| formula | symmetry | system | theory | calculated maximum gap around the Fermi energy [eV] | calculated energy of the lowest unoccupied state relative to the highest occupied state [eV] |
|---|---|---|---|---|---|
| CsMg2Cd2As3 | P4mm | neutral Cd vacancy, 32-atom cell | HSE06 | 1.474 | 0.000 |
| Cd₄Hg₃S₆Se | Cm | - | HSE06 | 1.122 | 1.122 |
| Cd₄Hg₃Te₇ | Cm | sulfur substituting for tellurium (site 1 of 7), 1 in 21 | HISS | 0.936 | 0.936 |
| Ca₃BPO₃ | P6₃/mmc | - | DSH | 3.854 | 3.854 |